Computed values

PBEsol predicts that the band of the Si-O stretch of OH bonded to Si (mixed with the bend of OH bonded to Si; motion of the slab's own bonds; the higher in wavenumber of 2 such; one mode per cell) at the reacting site after the step O-H* + SiMe3(OMe) → O-SiMe2(OMe)* + CH4 on amorphous SiO2 surface carrying 4.1 × 10¹⁴ OH/cm² (1.5 nm² supercell) (remark: not checked against measurements; one small patch, and a learned potential made the glass; the product may have lower forms; rough, from few k-points) has an infrared band strength per cell, summed over the two in-plane axes of 9.2 km/mol.